Relaxed structures from a DFT study of OH adsorbed on α-cristobalite SiO2(101) with 4.9 Cl per nm²

They can include metastable forms and reference structures, such as a clean host or a free molecule. Learned potentials proposed many of the starting structures, and made any amorphous part.

A slab (Cl8H9O57Si32, net moment 1 μB), relaxed in r2SCAN+rVV10 with the first 40 atoms held:
106
Lattice="12.8567 0 0 -2.0524 12.6918 0 0 0 26" pbc="T T F"
H 7.08 2.814 5
H 3.353 5.987 5
H -0.375 9.16 5
H 8.755 12.333 5
H 1.73 0.184 5.474
H 10.859 3.357 5.474
H 7.132 6.53 5.474
H 3.405 9.703 5.474
O 5.86 1.102 6.332
O 2.133 4.275 6.332
O 11.262 7.448 6.332
O 7.535 10.621 6.332
Si 6.589 2.542 6.355
Si 2.862 5.715 6.355
Si -0.866 8.888 6.355
Si 8.264 12.061 6.355
Si 2.254 0.294 6.843
O 9.267 0.518 6.773
Si 11.383 3.467 6.843
O 5.539 3.691 6.773
Si 7.656 6.64 6.843
O 1.812 6.864 6.773
Si 3.929 9.813 6.843
O 10.941 10.037 6.773
O 0 2.816 6.898
O 9.129 5.989 6.898
O 5.402 9.162 6.898
O 1.675 12.335 6.898
Si 5.232 0.017 7.345
O 2.383 1.84 7.29
Si 1.505 3.19 7.345
O 11.512 5.013 7.29
Si 10.634 6.363 7.345
O 7.785 8.186 7.29
Si 6.907 9.536 7.345
O 4.058 11.358 7.29
O 7.806 2.577 7.414
O 4.078 5.75 7.414
O 0.351 8.923 7.414
O 9.48 12.096 7.414
Si 9.103 1.717 7.845
Si 5.376 4.891 7.837
Si 1.649 8.065 7.84
Si 10.779 11.237 7.844
O 10.407 2.675 7.864
O 6.678 5.849 7.865
O 2.953 9.02 7.866
O -0.776 12.194 7.865
O 5.28 0.658 8.826
O 1.55 3.826 8.833
O 10.669 6.998 8.832
O 6.894 10.149 8.842
O 8.914 1.109 9.325
O 5.184 4.271 9.311
O 1.45 7.461 9.321
O 10.599 10.631 9.329
Si 4.778 0.387 10.331
O 1.954 11.659 10.341
O 0.359 2.134 10.406
Si 1.073 3.578 10.353
O 9.466 5.313 10.411
Si 10.187 6.754 10.352
Si 6.43 10.008 10.386
O 5.684 8.579 10.564
O 11.09 0.624 10.753
Si 9.605 1.263 10.779
O 3.753 1.566 10.756
O 7.347 3.794 10.767
Si 5.878 4.462 10.756
O 0.032 4.731 10.788
O 3.61 6.969 10.762
Si 2.136 7.629 10.774
O 9.147 7.911 10.779
O -0.123 10.12 10.821
Si -1.592 10.793 10.794
O 5.451 11.21 10.802
O 6.032 6.033 11.101
O 9.751 2.83 11.162
O 2.296 9.189 11.166
O -1.427 12.351 11.187
Si 12.561 0.976 11.31
Si 8.83 4.139 11.309
Si 5.081 7.313 11.335
O 7.742 10.048 11.332
Si 1.372 10.5 11.29
O 5.986 0.413 11.383
O 2.33 3.652 11.368
O 11.451 6.825 11.356
Si 3.618 2.787 11.804
O 4.932 3.719 11.831
Si -0.13 5.958 11.829
O 1.193 6.879 11.842
Si 8.98 9.142 11.816
O 8.705 0.506 11.863
O 10.32 10.039 11.856
Si 5.263 12.369 11.987
Cl 12.469 1.565 13.244
Cl 8.735 4.712 13.248
Cl 1.374 11.129 13.223
Cl 4.948 7.627 13.338
O 7.002 0.402 13.609
Cl 5.193 10.811 13.591
Cl 3.38 2.078 13.688
Cl -0.416 5.279 13.706
Cl 8.643 8.452 13.683
H 6.052 0.42 13.81

A slab (Cl8H9O57Si32, net moment 1 μB), relaxed in r2SCAN+rVV10 with the first 40 atoms held:
106
Lattice="12.8567 0 0 -2.0524 12.6918 0 0 0 26" pbc="T T F"
H 7.08 2.814 5
H 3.353 5.987 5
H -0.375 9.16 5
H 8.755 12.333 5
H 1.73 0.184 5.474
H 10.859 3.357 5.474
H 7.132 6.53 5.474
H 3.405 9.703 5.474
O 5.86 1.102 6.332
O 2.133 4.275 6.332
O 11.262 7.448 6.332
O 7.535 10.621 6.332
Si 6.589 2.542 6.355
Si 2.862 5.715 6.355
Si -0.866 8.888 6.355
Si 8.264 12.061 6.355
Si 2.254 0.294 6.843
O 9.267 0.518 6.773
Si 11.383 3.467 6.843
O 5.539 3.691 6.773
Si 7.656 6.64 6.843
O 1.812 6.864 6.773
Si 3.929 9.813 6.843
O 10.941 10.037 6.773
O 0 2.816 6.898
O 9.129 5.989 6.898
O 5.402 9.162 6.898
O 1.675 12.335 6.898
Si 5.232 0.017 7.345
O 2.383 1.84 7.29
Si 1.505 3.19 7.345
O 11.512 5.013 7.29
Si 10.634 6.363 7.345
O 7.785 8.186 7.29
Si 6.907 9.536 7.345
O 4.058 11.358 7.29
O 7.806 2.577 7.414
O 4.078 5.75 7.414
O 0.351 8.923 7.414
O 9.48 12.096 7.414
Si 9.103 1.717 7.843
Si 5.376 4.891 7.838
Si 1.65 8.065 7.841
Si 10.779 11.237 7.844
O 10.406 2.675 7.865
O 6.678 5.848 7.865
O 2.953 9.02 7.866
O -0.776 12.195 7.865
O 5.275 0.656 8.828
O 1.546 3.831 8.829
O 10.672 6.997 8.832
O 6.905 10.148 8.842
O 8.913 1.107 9.322
O 5.186 4.271 9.314
O 1.455 7.464 9.324
O 10.596 10.632 9.329
Si 4.792 0.396 10.344
O 0.39 2.137 10.426
Si 1.091 3.587 10.355
O 9.479 5.313 10.419
Si 10.198 6.754 10.354
Si 6.448 10.007 10.387
O 1.977 11.664 10.37
O 5.701 8.581 10.571
O 11.111 0.632 10.72
Si 9.624 1.261 10.763
O 3.768 1.572 10.774
O 7.355 3.795 10.759
Si 5.883 4.46 10.758
O 0.038 4.73 10.791
O 3.621 6.977 10.76
Si 2.145 7.634 10.776
O 9.154 7.907 10.784
O -0.109 10.122 10.792
Si -1.579 10.79 10.787
O 5.475 11.214 10.797
O 6.042 6.033 11.1
O 9.759 2.826 11.158
O 2.303 9.191 11.174
O -1.417 12.346 11.187
Si 12.576 0.972 11.304
O 2.359 3.681 11.348
Si 8.837 4.135 11.304
Si 5.092 7.313 11.335
O 7.761 10.052 11.333
Si 1.375 10.502 11.303
O 6.021 0.434 11.372
O 11.463 6.829 11.355
Si 3.626 2.797 11.82
O 4.949 3.72 11.842
Si -0.119 5.96 11.83
O 1.206 6.877 11.845
Si 8.997 9.142 11.816
O 8.742 0.494 11.862
O 10.34 10.031 11.854
Si 5.276 12.374 11.975
Cl 12.436 1.541 13.244
Cl 1.327 11.11 13.233
Cl 8.736 4.687 13.252
Cl 4.959 7.625 13.34
O 6.99 0.4 13.595
Cl 5.105 10.8 13.567
Cl 3.324 2.12 13.696
Cl -0.411 5.282 13.707
Cl 8.656 8.457 13.686
H 7.814 0.563 14.081

A slab (Cl8H9O57Si32, net moment 1 μB), relaxed in r2SCAN+rVV10 with the first 40 atoms held:
106
Lattice="12.8567 0 0 -2.0524 12.6918 0 0 0 26" pbc="T T F"
H 7.08 2.814 5
H 3.353 5.987 5
H -0.375 9.16 5
H 8.755 12.333 5
H 1.73 0.184 5.474
H 10.859 3.357 5.474
H 7.132 6.53 5.474
H 3.405 9.703 5.474
O 5.86 1.102 6.332
O 2.133 4.275 6.332
O 11.262 7.448 6.332
O 7.535 10.621 6.332
Si 6.589 2.542 6.355
Si 2.862 5.715 6.355
Si -0.866 8.888 6.355
Si 8.264 12.061 6.355
Si 2.254 0.294 6.843
O 9.267 0.518 6.773
Si 11.383 3.467 6.843
O 5.539 3.691 6.773
Si 7.656 6.64 6.843
O 1.812 6.864 6.773
Si 3.929 9.813 6.843
O 10.941 10.037 6.773
O 0 2.816 6.898
O 9.129 5.989 6.898
O 5.402 9.162 6.898
O 1.675 12.335 6.898
Si 5.232 0.017 7.345
O 2.383 1.84 7.29
Si 1.505 3.19 7.345
O 11.512 5.013 7.29
Si 10.634 6.363 7.345
O 7.785 8.186 7.29
Si 6.907 9.536 7.345
O 4.058 11.358 7.29
O 7.806 2.577 7.414
O 4.078 5.75 7.414
O 0.351 8.923 7.414
O 9.48 12.096 7.414
Si 9.103 1.716 7.847
Si 5.377 4.893 7.841
Si 1.649 8.065 7.842
Si 10.778 11.238 7.843
O 10.407 2.673 7.865
O 6.681 5.847 7.866
O 2.952 9.02 7.865
O -0.776 12.195 7.865
O 5.253 0.664 8.824
O 1.54 3.814 8.839
O 10.664 6.983 8.838
O 6.942 10.171 8.831
O 8.905 1.112 9.328
O 5.18 4.296 9.327
O 1.452 7.459 9.323
O 10.591 10.63 9.324
Si 4.779 0.387 10.338
Si 1.02 3.557 10.344
Si 6.444 9.915 10.346
O 0.281 2.125 10.376
O 9.452 5.292 10.417
Si 10.174 6.733 10.355
O 5.726 8.466 10.371
O 1.991 11.643 10.37
O 11.028 0.604 10.819
Si 9.547 1.259 10.806
O 3.718 1.53 10.784
O 7.316 3.797 10.804
Si 5.849 4.463 10.79
O -0.005 4.721 10.78
O 3.597 6.964 10.791
Si 2.123 7.621 10.785
O 9.134 7.888 10.78
O -0.13 10.144 10.816
Si -1.608 10.795 10.791
O 5.401 11.054 10.785
O 9.708 2.817 11.205
O 5.992 6.013 11.209
O 2.268 9.177 11.188
O -1.465 12.355 11.186
O 6.028 0.473 11.337
Si 12.516 0.972 11.315
Si 8.803 4.14 11.338
Si 5.08 7.338 11.317
Si 1.363 10.501 11.315
O 2.264 3.603 11.382
O 11.432 6.814 11.366
O 7.701 9.974 11.36
Si 3.576 2.772 11.793
O 4.878 3.701 11.831
Si -0.151 5.943 11.832
O 1.177 6.855 11.839
Si 8.976 9.11 11.83
O 10.297 10.034 11.841
O 8.602 0.497 11.854
Si 5.222 12.261 11.853
Cl 12.495 1.592 13.243
Cl 5.003 7.982 13.23
Cl 1.334 11.13 13.24
Cl 8.726 4.735 13.268
O 4.94 11.633 13.304
Cl 3.297 2.098 13.718
Cl -0.426 5.256 13.706
Cl 8.705 8.422 13.704
H 4.527 12.22 13.95
Cl 5.883 1.796 14.536

A slab (Cl8H9O57Si32, net moment 1 μB), relaxed in r2SCAN+rVV10 with the first 40 atoms held:
106
Lattice="12.8567 0 0 -2.0524 12.6918 0 0 0 26" pbc="T T F"
H 7.08 2.814 5
H 3.353 5.987 5
H -0.375 9.16 5
H 8.755 12.333 5
H 1.73 0.184 5.474
H 10.859 3.357 5.474
H 7.132 6.53 5.474
H 3.405 9.703 5.474
O 5.86 1.102 6.332
O 2.133 4.275 6.332
O 11.262 7.448 6.332
O 7.535 10.621 6.332
Si 6.589 2.542 6.355
Si 2.862 5.715 6.355
Si -0.866 8.888 6.355
Si 8.264 12.061 6.355
Si 2.254 0.294 6.843
O 9.267 0.518 6.773
Si 11.383 3.467 6.843
O 5.539 3.691 6.773
Si 7.656 6.64 6.843
O 1.812 6.864 6.773
Si 3.929 9.813 6.843
O 10.941 10.037 6.773
O 0 2.816 6.898
O 9.129 5.989 6.898
O 5.402 9.162 6.898
O 1.675 12.335 6.898
Si 5.232 0.017 7.345
O 2.383 1.84 7.29
Si 1.505 3.19 7.345
O 11.512 5.013 7.29
Si 10.634 6.363 7.345
O 7.785 8.186 7.29
Si 6.907 9.536 7.345
O 4.058 11.358 7.29
O 7.806 2.577 7.414
O 4.078 5.75 7.414
O 0.351 8.923 7.414
O 9.48 12.096 7.414
Si 9.103 1.718 7.842
Si 5.376 4.893 7.846
Si 1.65 8.064 7.84
Si 10.778 11.238 7.842
O 10.408 2.673 7.866
O 6.682 5.845 7.863
O 2.949 9.025 7.865
O -0.774 12.192 7.866
O 5.266 0.634 8.84
O 1.53 3.814 8.838
O 10.661 6.989 8.837
O 6.948 10.179 8.825
O 8.899 1.113 9.322
O 5.178 4.304 9.333
O 1.458 7.451 9.318
O 10.584 10.636 9.326
Si 10.152 6.74 10.348
O 5.678 8.469 10.322
Si 6.415 9.898 10.322
Si 4.757 0.412 10.352
O 0.296 2.135 10.407
Si 1.027 3.574 10.352
O 9.425 5.3 10.394
O 1.919 11.69 10.415
O 5.375 11.066 10.735
O 11.029 0.62 10.806
Si 9.552 1.275 10.79
O 3.739 1.592 10.757
O 7.298 3.802 10.818
Si 5.835 4.491 10.802
O -0.013 4.734 10.773
O 3.582 6.97 10.846
Si 2.114 7.617 10.785
O 9.112 7.899 10.767
Si -1.649 10.802 10.806
O -0.172 10.135 10.855
O 2.26 9.194 11.146
O 9.696 2.83 11.194
O 5.997 6.04 11.201
O -1.481 12.357 11.208
Si 12.51 0.986 11.333
Si 8.787 4.154 11.329
Si 5.077 7.362 11.347
Si 1.331 10.488 11.293
O 5.993 0.438 11.388
O 2.274 3.646 11.375
O 11.397 6.808 11.374
O 7.65 9.966 11.363
O 8.597 0.506 11.835
Si 3.568 2.796 11.826
Si -0.172 5.95 11.83
O 1.135 6.889 11.831
Si 8.931 9.106 11.83
O 10.243 10.048 11.845
Si 5.235 12.26 11.814
O 4.873 3.734 11.854
O 5.139 7.875 12.866
Cl 12.439 1.586 13.262
Cl 8.745 4.754 13.259
H 4.4 8.341 13.281
Cl 1.344 11.059 13.278
Cl 3.295 2.055 13.683
Cl -0.425 5.259 13.705
Cl 8.65 8.41 13.696
Cl 4.982 11.509 13.669
Cl 2.437 8.841 14.45

A slab (Cl8H9O57Si32, net moment 1 μB), relaxed in r2SCAN+rVV10 with the first 40 atoms held:
106
Lattice="12.8567 0 0 -2.0524 12.6918 0 0 0 26" pbc="T T F"
H 7.08 2.814 5
H 3.353 5.987 5
H -0.375 9.16 5
H 8.755 12.333 5
H 1.73 0.184 5.474
H 10.859 3.357 5.474
H 7.132 6.53 5.474
H 3.405 9.703 5.474
O 5.86 1.102 6.332
O 2.133 4.275 6.332
O 11.262 7.448 6.332
O 7.535 10.621 6.332
Si 6.589 2.542 6.355
Si 2.862 5.715 6.355
Si -0.866 8.888 6.355
Si 8.264 12.061 6.355
Si 2.254 0.294 6.843
O 9.267 0.518 6.773
Si 11.383 3.467 6.843
O 5.539 3.691 6.773
Si 7.656 6.64 6.843
O 1.812 6.864 6.773
Si 3.929 9.813 6.843
O 10.941 10.037 6.773
O 0 2.816 6.898
O 9.129 5.989 6.898
O 5.402 9.162 6.898
O 1.675 12.335 6.898
Si 5.232 0.017 7.345
O 2.383 1.84 7.29
Si 1.505 3.19 7.345
O 11.512 5.013 7.29
Si 10.634 6.363 7.345
O 7.785 8.186 7.29
Si 6.907 9.536 7.345
O 4.058 11.358 7.29
O 7.806 2.577 7.414
O 4.078 5.75 7.414
O 0.351 8.923 7.414
O 9.48 12.096 7.414
Si 9.103 1.718 7.843
Si 5.375 4.891 7.84
Si 1.652 8.063 7.847
Si 10.778 11.238 7.841
O 10.407 2.674 7.866
O 6.679 5.846 7.865
O 2.952 9.023 7.863
O -0.775 12.193 7.865
O 5.263 0.652 8.832
O 1.533 3.818 8.836
O 10.66 6.991 8.836
O 6.943 10.161 8.836
O 8.901 1.114 9.323
O 5.17 4.277 9.316
O 1.489 7.45 9.328
O 10.57 10.636 9.32
Si 4.752 0.418 10.344
Si 1.021 3.576 10.346
Si 10.134 6.742 10.341
Si 6.428 9.928 10.346
O 0.288 2.14 10.396
O 9.383 5.313 10.371
O 5.667 8.504 10.394
O 1.938 11.691 10.391
O 11.028 0.622 10.81
Si 9.556 1.287 10.791
O 3.731 1.597 10.759
O 7.292 3.773 10.811
Si 5.83 4.458 10.779
O -0.025 4.734 10.76
Si 2.107 7.652 10.813
O 9.104 7.911 10.761
O -0.156 10.141 10.796
Si -1.626 10.805 10.784
O 5.401 11.103 10.751
O 3.575 6.978 10.906
O 6.003 6.023 11.136
O 2.258 9.222 11.141
O 9.711 2.849 11.176
O -1.475 12.363 11.181
Si 12.515 0.984 11.323
Si 8.78 4.154 11.312
Si 5.088 7.332 11.33
Si 1.327 10.521 11.314
O 5.997 0.473 11.371
O 2.263 3.651 11.377
O 11.364 6.788 11.383
O 7.664 9.976 11.384
O 8.595 0.545 11.848
Si 3.556 2.798 11.827
O 4.86 3.746 11.848
Si -0.187 5.948 11.817
O 1.107 6.899 11.822
Si 8.959 9.12 11.828
O 10.27 10.053 11.834
Si 5.23 12.301 11.826
Cl 8.731 4.763 13.239
Cl 1.254 11.116 13.241
Cl 12.458 1.58 13.254
Cl 5.193 7.888 13.282
Cl 3.295 2.092 13.697
Cl -0.413 5.25 13.699
Cl 8.728 8.419 13.703
Cl 4.953 11.573 13.682
O 2.655 8.168 13.994
H 2.616 7.237 14.273

A slab (Cl8H8O56Si32), relaxed in r2SCAN+rVV10 with the first 40 atoms held:
104
Lattice="12.8567 0 0 -2.0524 12.6918 0 0 0 26" pbc="T T F"
H 7.08 2.814 5
H 3.353 5.987 5
H -0.375 9.16 5
H 8.755 12.333 5
H 1.73 0.184 5.474
H 10.859 3.357 5.474
H 7.132 6.53 5.474
H 3.405 9.703 5.474
O 5.86 1.102 6.332
O 2.133 4.275 6.332
O 11.262 7.448 6.332
O 7.535 10.621 6.332
Si 6.589 2.542 6.355
Si 2.862 5.715 6.355
Si -0.866 8.888 6.355
Si 8.264 12.061 6.355
Si 2.254 0.294 6.843
O 9.267 0.518 6.773
Si 11.383 3.467 6.843
O 5.539 3.691 6.773
Si 7.656 6.64 6.843
O 1.812 6.864 6.773
Si 3.929 9.813 6.843
O 10.941 10.037 6.773
O 0 2.816 6.898
O 9.129 5.989 6.898
O 5.402 9.162 6.898
O 1.675 12.335 6.898
Si 5.232 0.017 7.345
O 2.383 1.84 7.29
Si 1.505 3.19 7.345
O 11.512 5.013 7.29
Si 10.634 6.363 7.345
O 7.785 8.186 7.29
Si 6.907 9.536 7.345
O 4.058 11.358 7.29
O 7.806 2.577 7.414
O 4.078 5.75 7.414
O 0.351 8.923 7.414
O 9.48 12.096 7.414
Si 9.103 1.718 7.842
Si 5.376 4.892 7.842
Si 1.649 8.065 7.842
Si 10.778 11.238 7.841
O 10.408 2.674 7.866
O 6.68 5.847 7.865
O 2.953 9.02 7.865
O -0.774 12.192 7.865
O 5.265 0.649 8.832
O 1.541 3.823 8.832
O 10.671 6.995 8.833
O 6.942 10.172 8.832
O 8.904 1.113 9.322
O 5.177 4.289 9.323
O 1.45 7.461 9.323
O 10.577 10.633 9.321
Si 4.771 0.407 10.348
Si 1.045 3.579 10.347
Si 10.174 6.749 10.347
Si 6.444 9.921 10.345
O 0.308 2.145 10.394
O 9.438 5.314 10.394
O 5.704 8.487 10.382
O 1.98 11.665 10.399
O 11.048 0.625 10.788
Si 9.573 1.283 10.784
O 3.736 1.569 10.77
O 7.317 3.8 10.793
Si 5.844 4.461 10.785
O 0.008 4.741 10.769
O 3.589 6.97 10.797
Si 2.116 7.633 10.785
O 9.136 7.91 10.769
O -0.138 10.142 10.787
Si -1.611 10.805 10.782
O 5.406 11.079 10.774
O 9.72 2.842 11.177
O 5.995 6.02 11.178
O 2.268 9.193 11.174
O -1.457 12.364 11.173
Si 12.532 0.986 11.313
Si 8.802 4.157 11.315
Si 5.075 7.334 11.312
Si 1.345 10.505 11.315
O 6.026 0.474 11.36
O 2.294 3.647 11.367
O 11.423 6.817 11.368
O 7.691 9.982 11.368
O 8.627 0.524 11.841
Si 3.576 2.782 11.829
O 4.893 3.71 11.845
Si -0.151 5.954 11.829
O 1.164 6.883 11.844
Si 8.978 9.123 11.828
O 10.293 10.054 11.84
Si 5.251 12.297 11.828
Cl 12.462 1.577 13.245
Cl 8.735 4.752 13.247
Cl 5.014 7.94 13.24
Cl 1.268 11.093 13.247
Cl 3.299 2.085 13.699
Cl -0.424 5.256 13.699
Cl 8.71 8.428 13.7
Cl 4.964 11.609 13.7
